Simulation summary

At the PBEsol ΔSCF on r2SCAN+rVV10 geometries level, a Ti atom (in C8H25N4Ti; bonded to 4 N, and to O of the surface) of reacted Ti(NMe2)4 (turned into C8H25N4Ti (with H from the slab, on O)) on hydroxylated anatase TiO$_{2}$ (001) facet with 4.7 singly coordinated OH groups per nm² (coverage 0.78 per nm²) (remark: its lab check passed, but had no case like this; the real surface's full reconstruction is left out; other products may be lower; less sure for a transition metal in a compound) shows a ΔE$_{B}$(Ti 2p3/2) relative to the substrate line of -1.58 eV.